Calculated properties

| Crystal | System | Functional | Remark | Result |
|---|---|---|---|---|
| amorphous SiO2 with 4.1 OH per nm² | reaction [CHO2]* + Ru(tmm)(CO)3 → [CHO2]Ru(tmm)(CO)2* + CO (Ru(tmm)(CO)3 = tricarbonyl(trimethylenemethane)ruthenium) at a full inhibitor layer of HCOOH (bound by HCOOH + OH* → CHO2* + H2O; 4.1 per nm²), 1.45 nm² cell | r2SCAN+rVV10 | not checked against measurements; one patch of a glass that a learned potential made; the slab has a lower form | reaction energy (from the separated reactants to the adsorbed products) 1.01 eV |
| amorphous InGaZnO4 | In atom (bonded to 5 O and 1 H; to 6 O without the defect; 2.16 Å from the defect) at an O vacancy holding one H (charge +1; as H on metal; the missing O was bonded to 1 In, 1 Ga and 1 Zn; nearest metals Zn at 1.9 Å, Ga at 2.0 Å, In at 2.2 Å, Ga at 2.6 Å and Ga at 2.9 Å) | HSE06 on r2SCAN geometries | such values missed their lab check, which had only other elements; a learned potential made the glass | quadrupole coupling C_Q of ¹¹⁵In 317 MHz |